First-principles data

HISS predicts that O interstitial near the amorphous SiO2/amorphous InGaZnO4 interface (4.7 Å from interface 1 on the amorphous InGaZnO4 side, bonds to 1 In, 1 O, 1 Zn in charge state +2 and to 1 Ga, 1 In, 1 Zn in charge state -2) (remark: one site in one model; not converged with the cell's size; its depth differs with its charge; the same calculation in HSE06 missed its lab check) has a transition level above valence band of amorphous InGaZnO4 (+2/+1) of 1.70 eV and a transition level above valence band of amorphous InGaZnO4 (+1/0) of 1.65 eV.